Calculated properties

Compound  System  Method  Remark  ε(0/-1) − E_VBM, In0.5Ga0.5As [eV]
interstitial H near the interface of Al2O3 on As-terminated In0.5Ga0.5As(001)  In0.5Ga0.5As side, 1.3 Å from interface 2, where Al2O3 meets the lower As-terminated (001) surface of In0.5Ga0.5As, binds to 1 As in charge state +1 and to 1 As in charge state -1  TASK  one site in one model; a metastable level in HSE06; not converged with the cell's size; a charge may be bound only by the small cell; the same calculation in HSE06 missed its lab check  0.51